DFT results

With r²SCAN, we obtain for a (110)-oriented surface of cubic LiMn2In (space group F-43m) an electron work function of 4.1 eV.
With r²SCAN, we obtain for a (110)-oriented surface of orthorhombic Ta14NbRh (space group Cmmm) a surface formation energy of 2.8 J/m2.
Calculations on monoclinic SrZr2VN5 (space group P21/c) with r²SCAN yield an E_f of -1.6 eV atom⁻¹.
With r²SCAN, we obtain for orthorhombic ordered LaErIn1.5Al0.5 (space group Fmm2) (remark: 4f moments left out) a maximum magnetic moment on an individual atom of 0.14 μB, a volume magnetization μ0M of 0.00 T, a magnitude of the spin polarisation P at the Fermi energy of 0.00 % and an E(lowest non-FM order) − E(FM) of -4.5 meV per magnetic atom.
With r²SCAN, we obtain for a (01-15)-oriented surface of rhombohedral NbMn2C2 (space group R-3m) an electron work function of 4.0 eV.
With r²SCAN, we obtain for monoclinic Sr2RuIO6 (space group P21/c) a maximum magnetic moment on an individual atom of 1.49 μB, a volume magnetization μ0M of 0.00 T and an E(lowest non-FM order) − E(FM) of -11 meV per magnetic atom.
With HSE06, we obtain for monoclinic AgAuF5 (space group C2) a computed lowest direct bandgap of 2.75 eV.
With r²SCAN, we obtain for rock-salt baria (space group Fm-3m) a D_calc of 5.98 g/cc and an E_coh per atom of 5.20 eV atom⁻¹. Experimentally, BaO (Fm-3m) has a density of 6.001 g/cm³ (rock salt, 296 K, X-ray density) and a cohesive energy of 5.09 eV per atom.
With r2SCANh, we obtain for monoclinic Hg3(BH4)2Te2 (space group C2) a total magnetic moment per atom of 0.0 Bohr magnetons per atom.
Calculations on tetragonal RbCuMnSe2 (space group I-4m2) with r²SCAN yield a compression modulus of 33 GPa.
With r²SCAN, we obtain for triclinic Ag2ScRuO5 (space group P-1) an E_f of -1.5 eV atom⁻¹.
With r²SCAN, we obtain for orthorhombic Mn5Ir3 (space group Pbam) a computed band-gap energy of 0.0 eV.
With PBEsol, we obtain for trigonal Nb2VN3 (space group P-3m1) a total magnetic moment per atom of 0.0 Bohr magnetons per atom.
Calculations on monoclinic Cd7Cr22S40 (space group C2) with HSE06 yield a computed band-gap energy of 0.8 eV.
Calculations on orthorhombic Zn3SnO5 (space group Pmma) with r2SCAN+rVV10 yield an average volume per atom of 12 Å³/atom.
With r2SCAN+rVV10, we obtain for orthorhombic NaHgAs (space group Fddd) a total magnetic moment per atom of 0.0 Bohr magnetons per atom.
Calculations on trigonal LiMnRh4Al6 (space group P-3m1) with r²SCAN yield a shear elastic modulus of 79 GPa and an E of 203 GPa.
With r2SCAN+rVV10, we obtain for triclinic Y2CoSe2F4 (space group P-1) a D_calc of 5.32 g/cc, a signed distance to the hull of all other phases (positive above) of 67 meV atom⁻¹, an E_coh per atom of 5.61 eV atom⁻¹ and a DOS at the Fermi level of 0.07 per eV per atom.
Calculations on tetragonal YCu3O3 (space group P4/nmm) with r²SCAN yield an E_f of -1.5 eV atom⁻¹.
Calculations on monoclinic ScCr3As3 (space group C2/m) with r2SCAN+rVV10 (remark: the magnetic order is undecided) yield a total magnetic moment per atom of 0.6 Bohr magnetons per atom.
With r2SCAN+U, we obtain for WTc2O6 (space group P42/mnm) (no spin) an average volume per atom of 11 Å³/atom.
With r²SCAN, we obtain for BaLa3Y2ScHfO12 (space group P1) a D_calc of 6.51 g/cc, a signed distance to the hull of all other phases (positive above) of 31 meV atom⁻¹ and an E_coh per atom of 7.06 eV atom⁻¹.
Calculations on FeTiAsSe2 (space group P21/m) with r2SCAN+rVV10 yield an E_f of -0.7 eV atom⁻¹.
With HSE06, we obtain for rhombohedral NaBiCuTaO6 (space group R3) a total magnetic moment per atom of 0.0 Bohr magnetons per atom.
Calculations on B3AsO6 (space group R3) with r²SCAN yield a total magnetic moment per atom of 0.0 Bohr magnetons per atom.
With r2SCAN+U, we obtain for cubic Mn-I boracite (space group F-43c) a shear elastic modulus of 89 GPa and an E of 226 GPa.
Calculations on Ni3InP5 (space group Pmn21) with r2SCAN+rVV10 yield a D_calc of 5.66 g/cc, a signed distance to the hull of all other phases (positive above) of 69 meV atom⁻¹, an E_coh per atom of 4.28 eV atom⁻¹ and a DOS at the Fermi level of 0.24 per eV per atom.
With r2SCAN+U, we obtain for Cr2O2(BO3) (space group C2/c) (remark: the magnetic order is undecided) a maximum magnetic moment on an individual atom of 2.15 μB, a volume magnetization μ0M of 0.81 T, a magnitude of the spin polarisation P at the Fermi energy of 100 % and an E(lowest non-FM order) − E(FM) of 3 meV per magnetic atom.
Calculations on monoclinic Zr2SiN4 (space group P21/m) with r²SCAN yield a computed lowest direct bandgap of 2.24 eV.
With r²SCAN, we obtain for a (111)-oriented surface of tetragonal Mn2CoAlC (space group P4/mmm) an electron work function of 4.7 eV.
Calculations on CaCO3 (space group P21/c) with r²SCAN yield a D_calc of 3.41 g/cc, a signed distance to the hull of all other phases (positive above) of 278 meV atom⁻¹ and an E_coh per atom of 5.80 eV atom⁻¹. Measurements on CaCO3 (R-3c) find a cohesive energy of 2849.3 kJ/mol, or 5.9062 eV per atom (298 K, enthalpy of atomisation at 298.15 K). Measurements on CaCO3 (hexagonal) find a density of 2.71 g/cm³ (single crystal).
With r2SCAN+rVV10, we obtain for monoclinic Sn2NbTe6 (space group Pm) a D_calc of 6.60 g/cc, a signed distance to the hull of all other phases (positive above) of 40 meV atom⁻¹, an E_coh per atom of 3.49 eV atom⁻¹ and a DOS at the Fermi level of 0.17 per eV per atom.